Calculated properties

substitutional F on the O site in amorphous Ga-Zn-O (Ga:Zn = 5:1), at the oxygen site whose three bonds to gallium measured 1.84, 1.88 and 1.90 Å before defect formation
functional: HISS
remark: a learned potential made the glass; not checked against measurements; one site in one model
energy of the oxygen vacancy filling reaction with half a molecule of F2 (defect charge 0 unfilled and +1 filled, Fermi level at the conduction band minimum, negative if favoured): -3.92 eV
energy of the oxygen vacancy filling reaction with half a molecule of F2 (defect charge +2 unfilled and +1 filled, Fermi level at the conduction band minimum, negative if favoured): -6.43 eV

Cl on O's site in amorphous Ga-Zn oxide (Ga:Zn = 1:5), at an O site originally bonded to Ga at 1.80 Å, Ga at 1.82 Å, Zn at 1.96 Å
functional: DD-PBE0
remark: a learned potential made the glass; not checked against measurements; one site in one model; includes a lasting rearrangement of the glass
energy of the oxygen vacancy filling reaction with half a molecule of Cl2 (defect charge 0 unfilled and +1 filled, Fermi level at the conduction band minimum, negative if favoured): -1.39 eV
energy of the oxygen vacancy filling reaction with half a molecule of Cl2 (defect charge +2 unfilled and +1 filled, Fermi level at the conduction band minimum, negative if favoured): -3.97 eV

substitutional Cl at the O site in a-InGaZnO with In:Ga:Zn = 2:1:1, on a threefold-coordinated O site with Ga (1.83, 1.84 Å) and Zn (2.03 Å) neighbors in the pristine host
functional: HSE06 (relaxed in HSE06)
remark: a learned potential made the glass; not checked against measurements; one site in one model
energy of the oxygen vacancy filling reaction with half a molecule of Cl2 (defect charge +2 unfilled and +1 filled, Fermi level at the conduction band minimum, negative if favoured): -0.85 eV

substitutional F on the O site in amorphous In-Zn-O (In:Zn = 1:3), at the oxygen site bound to zinc at 1.99 and 2.02 Å and to indium at 2.13 and 2.30 Å prior to defect formation
functional: DD-PBE0
remark: a learned potential made the glass; not checked against measurements; one site in one model; includes a lasting rearrangement of the glass
energy of the oxygen vacancy filling reaction with half a molecule of F2 (defect charge 0 unfilled and +1 filled, Fermi level at the conduction band minimum, negative if favoured): -4.44 eV
energy of the oxygen vacancy filling reaction with half a molecule of F2 (defect charge +2 unfilled and +1 filled, Fermi level at the conduction band minimum, negative if favoured): -4.79 eV

Cl on O's site in amorphous In-Ga oxide (In:Ga = 3:1), at an O site originally bonded to In at 2.15 Å, In at 2.16 Å, In at 2.17 Å, In at 2.21 Å
functional: HSE06
remark: a learned potential made the glass; not checked against measurements; one site in one model; includes a lasting rearrangement of the glass
energy of the oxygen vacancy filling reaction with half a molecule of Cl2 (defect charge 0 unfilled and +1 filled, Fermi level at the conduction band minimum, negative if favoured): -2.13 eV
energy of the oxygen vacancy filling reaction with half a molecule of Cl2 (defect charge +2 unfilled and +1 filled, Fermi level at the conduction band minimum, negative if favoured): -2.09 eV

substitutional F at the O site in a-InGaZnO with In:Ga:Zn = 1:4:1, at an O site with original bond lengths of 1.82, 2.03 and 2.18 Å (Ga–O) and 2.34 Å (In–O)
functional: r2SCAN
remark: a learned potential made the glass; not checked against measurements; one site in one model
energy of the oxygen vacancy filling reaction with half a molecule of F2 (defect charge 0 unfilled and +1 filled, Fermi level at the conduction band minimum, negative if favoured): -4.57 eV
energy of the oxygen vacancy filling reaction with half a molecule of F2 (defect charge +2 unfilled and +1 filled, Fermi level at the conduction band minimum, negative if favoured): -4.77 eV

F on O's site in amorphous In-Ga-Zn oxide (In:Ga:Zn = 2:3:1), at an O site originally bonded to Ga at 1.88 Å, Ga at 2.02 Å, Zn at 2.12 Å, In at 2.22 Å
functional: DD-PBE0
remark: a learned potential made the glass; not checked against measurements; one site in one model; includes a lasting rearrangement of the glass
energy of the oxygen vacancy filling reaction with half a molecule of F2 (defect charge 0 unfilled and +1 filled, Fermi level at the conduction band minimum, negative if favoured): -4.69 eV